crystal  functional  remark  result
single Ru adatom at an A step (with a square microfacet) of Os(0001)  transition-state theory on PBEsol with r2SCAN+rVV10's prefactor  the same calculation in r2SCAN+rVV10 missed its lab check on barriers; the prefactor is assumed, and may be tenfold off  exchange rate per path for step descent at 25 °C 2.9e-08 s⁻¹; exchange rate per path for step descent at 100 °C 0.00032 s⁻¹; exchange rate per path for step descent at 250 °C 13 s⁻¹; exchange rate per path for step descent at 400 °C 4800 s⁻¹
stepped Al(100) surface with a single Zn adatom at a close-packed step  transition-state theory on PBEsol with r2SCAN+rVV10's prefactor  the same calculation in r2SCAN+rVV10 missed its lab check on barriers; the prefactor is assumed, and may be tenfold off  exchange rate per path for step descent at 25 °C 5300 s⁻¹; exchange rate per path for step descent at 100 °C 350000 s⁻¹; exchange rate per path for step descent at 250 °C 4.1e+07 s⁻¹; exchange rate per path for step descent at 400 °C 5.7e+08 s⁻¹
a single Ir adatom at an A step (with a square microfacet), with Ru in every second site of its edge, of Ir(111)  transition-state theory on r2SCAN+rVV10 with PBEsol's prefactor  this method missed its lab check on barriers; the slab's magnetism may be an artefact; the added element's arrangement is assumed; the prefactor is assumed, and may be tenfold off  exchange rate per path for step descent at 25 °C 1.9e+09 s⁻¹
stepped Cu(100) surface with a single Nb adatom at a close-packed step  transition-state theory on PBEsol with r2SCAN+rVV10's prefactor  the same calculation in r2SCAN+rVV10 missed its lab check on barriers; the adatom is metastable, as it's lower once it enters or rearranges the surface; functionals disagree on its spin; the prefactor is assumed, and may be tenfold off  exchange rate per path for step descent at 25 °C 3.3e+07 s⁻¹; exchange rate per path for step descent at 100 °C 3.3e+08 s⁻¹; exchange rate per path for step descent at 250 °C 4.4e+09 s⁻¹; exchange rate per path for step descent at 400 °C 1.9e+10 s⁻¹
adsorbed Bi monomer at a type-B step (triangular microfacet) on Au(111)  transition-state theory on PBEsol with r2SCAN+rVV10's prefactor  the same calculation in r2SCAN+rVV10 missed its lab check on barriers; the prefactor is assumed, and may be tenfold off  exchange rate per path for step descent at 25 °C 7.5e+08 s⁻¹; exchange rate per path for step descent at 100 °C 3.5e+09 s⁻¹; exchange rate per path for step descent at 250 °C 2.1e+10 s⁻¹; exchange rate per path for step descent at 400 °C 5.6e+10 s⁻¹
a single In adatom at a close-packed step of Mo(110)  transition-state theory on PBEsol with r2SCAN+rVV10's prefactor  the same calculation in r2SCAN+rVV10 missed its lab check on barriers; the prefactor is assumed, and may be tenfold off  exchange rate per path for step descent at 25 °C 1e-07 s⁻¹; exchange rate per path for step descent at 100 °C 0.00077 s⁻¹; exchange rate per path for step descent at 250 °C 20 s⁻¹; exchange rate per path for step descent at 400 °C 5500 s⁻¹
single In adatom at an A step (with a square microfacet) of Zn(0001)  transition-state theory on PBEsol with r2SCAN+rVV10's prefactor  the same calculation in r2SCAN+rVV10 missed its lab check on barriers; the prefactor is assumed, and may be tenfold off  exchange rate per path for step descent at 25 °C 4.6e+09 s⁻¹; exchange rate per path for step descent at 100 °C 1.4e+10 s⁻¹; exchange rate per path for step descent at 250 °C 5.1e+10 s⁻¹
adsorbed Al monomer at a type-B step (triangular microfacet) on Ru(0001)  transition-state theory on PBEsol  the same calculation in r2SCAN+rVV10 missed its lab check on barriers; the prefactor is assumed, and may be tenfold off  exchange rate per path for step descent at 25 °C 2.8 s⁻¹; exchange rate per path for step descent at 100 °C 770 s⁻¹; exchange rate per path for step descent at 250 °C 460000 s⁻¹; exchange rate per path for step descent at 400 °C 1.6e+07 s⁻¹
a single Ir adatom at an A step (with a square microfacet) of Hf(0001)  transition-state theory on RPBE with PBEsol's prefactor  the same calculation in r2SCAN+rVV10 missed its lab check on barriers; the slab's magnetism may be an artefact; the prefactor is assumed, and may be tenfold off  exchange rate per path for step descent at 25 °C 0.10 s⁻¹; exchange rate per path for step descent at 100 °C 51 s⁻¹; exchange rate per path for step descent at 250 °C 61000 s⁻¹; exchange rate per path for step descent at 400 °C 3.1e+06 s⁻¹
adsorbed Ni monomer at a type-B step (triangular microfacet) on Rh(111)  transition-state theory on PBEsol  the same calculation in r2SCAN+rVV10 missed its lab check on barriers; the prefactor is assumed, and may be tenfold off  exchange rate per path for step descent at 25 °C 6400 s⁻¹; exchange rate per path for step descent at 100 °C 340000 s⁻¹; exchange rate per path for step descent at 250 °C 3.2e+07 s⁻¹; exchange rate per path for step descent at 400 °C 3.9e+08 s⁻¹
adsorbed In monomer at a type-B step (triangular microfacet) on Ag(111)  transition-state theory on PBEsol with r2SCAN+rVV10's prefactor  the same calculation in r2SCAN+rVV10 missed its lab check on barriers; the prefactor is assumed, and may be tenfold off; only a scale, as the barrier is under 3 kT  exchange rate per path for step descent at 250 °C 8.5e+10 s⁻¹; exchange rate per path for step descent at 400 °C 1.4e+11 s⁻¹
single Ag adatom at an A step (with a square microfacet) of Zr(0001)  transition-state theory on PBEsol  the same calculation in r2SCAN+rVV10 missed its lab check on barriers; the prefactor is assumed, and may be tenfold off  exchange rate per path for step descent at 25 °C 1.5e+06 s⁻¹; exchange rate per path for step descent at 100 °C 2.3e+07 s⁻¹; exchange rate per path for step descent at 250 °C 5.4e+08 s⁻¹; exchange rate per path for step descent at 400 °C 3.1e+09 s⁻¹
a single Sn adatom at an A step (with a square microfacet) of Pt(111)  transition-state theory on r2SCAN+rVV10 with PBEsol's prefactor  this method missed its lab check on barriers; the slab's magnetism may be an artefact; the prefactor is assumed, and may be tenfold off  exchange rate per path for step descent at 25 °C 250 s⁻¹; exchange rate per path for step descent at 100 °C 24000 s⁻¹; exchange rate per path for step descent at 250 °C 4.2e+06 s⁻¹; exchange rate per path for step descent at 400 °C 7.5e+07 s⁻¹
stepped W(110) surface with a single Hf adatom at a close-packed step  transition-state theory on RPBE with r2SCAN+rVV10's prefactor  the same calculation in r2SCAN+rVV10 missed its lab check on barriers; the prefactor is assumed, and may be tenfold off  exchange rate per path for step descent at 25 °C 1.2e-15 s⁻¹; exchange rate per path for step descent at 100 °C 3.2e-10 s⁻¹; exchange rate per path for step descent at 250 °C 0.00051 s⁻¹; exchange rate per path for step descent at 400 °C 1.4 s⁻¹
a single Al adatom at a B step (with a triangular microfacet) of Re(0001)  transition-state theory on RPBE with r2SCAN+rVV10's prefactor  the same calculation in r2SCAN+rVV10 missed its lab check on barriers; the prefactor is assumed, and may be tenfold off  exchange rate per path for step descent at 25 °C 0.0029 s⁻¹; exchange rate per path for step descent at 100 °C 3.2 s⁻¹; exchange rate per path for step descent at 250 °C 9200 s⁻¹; exchange rate per path for step descent at 400 °C 770000 s⁻¹
stepped Ni(100) surface with a single In adatom at a close-packed step  transition-state theory on r2SCAN+rVV10 with RPBE's prefactor  this method missed its lab check on barriers; the prefactor is assumed, and may be tenfold off  exchange rate per path for step descent at 25 °C 5.7e-05 s⁻¹; exchange rate per path for step descent at 100 °C 0.12 s⁻¹; exchange rate per path for step descent at 250 °C 730 s⁻¹; exchange rate per path for step descent at 400 °C 91000 s⁻¹